Simulation summary

Task: estimate the rev-vdW-DF2 result for the reaction Ru(tmm)(CO)3(g) + 2 N2H4(g) → Ru(s) + 2 C2H4(g) + 3 CO(g) + 3 H2(g) + 2 N2(g) (tmm: trimethylenemethane) (remark: this method missed its lab check, putting depositions too far uphill).
Answer: reaction energy (electronic) 2.27 eV, Gibbs free energy of reaction at 200 °C and 1 bar partial pressure of each gas -3.45 eV, Gibbs free energy of reaction at 300 °C and 1 bar partial pressure of each gas -4.42 eV and Gibbs free energy of reaction at 400 °C and 1 bar partial pressure of each gas -5.40 eV

Q: What does optB88-vdW//rev-vdW-DF2 give for the reaction Mo((CH3)3CN)2(N(CH3)2)2(g) + 7/2 CH3OH(g) → Mo(s) + 4 HN(CH3)2(g) + 7/2 CO(g) + 4 CH4(g) (remark: this method missed its lab check, putting depositions too far uphill)?
A: The reaction energy (electronic) is 2.58 eV, the Gibbs free energy of reaction at 200 °C and 1 bar partial pressure of each gas is -2.77 eV, the Gibbs free energy of reaction at 300 °C and 1 bar partial pressure of each gas is -3.78 eV and the Gibbs free energy of reaction at 400 °C and 1 bar partial pressure of each gas is -4.76 eV.